Simulation summary

We ran r²SCAN+U on Fe15O16 (#1) and found that its calculated minimum direct band gap is 1.03 eV.
We ran diffusion Monte Carlo on cohesion (with LDA's fixed nodes, against r²SCAN) on Na3ScBr6 (#163) and found that its DMC correction to the cohesive energy is 0.05 eV per atom.
We ran r²SCAN on ZrTi2Ge (P42/n) and found that its V/N is 18.5 A^3/atom.
When Ca2MgPd2 (#71) is calculated with r²SCAN, the shear modulus is 26 GPa and the elastic modulus is 68 GPa.